PBEsol predicts that the band of the bend of OH bonded to Si (the higher in wavenumber of 2 such; one mode per cell) at the reacting site after the step O-H* + SiMe3(OEt) → O-SiMe2(OEt)* + CH4 on (101)-oriented alpha-cristobalite SiO$_2$ with 4.9 Q3 Si-OH surface sites per nm² (supercell cross-section 1.6 nm²) (remark: such values missed their lab check in r2SCAN+rVV10; the product may have lower forms) has a harmonic wavenumber of 1067 cm-1.